Computed values

Task: estimate the r²SCAN result for ZnSc3InGa4TiO15 (space group C2) (remark: without LO-TO splitting).
Answer: highest-frequency Γ mode without LO–TO splitting 843 cm-1

Q: What does r²SCAN+U give for NaDyCu6O8 (space group Pm-3) (remark: without LO-TO splitting)?
A: The highest-frequency Γ mode without LO–TO splitting is 577 cm-1.